HISS predicts that tetragonal tantalum diarsenide (TaAs2) (space group P4/nmm) has a N(E) within ~0.2 eV of EF of 0.318 states/eV per atom.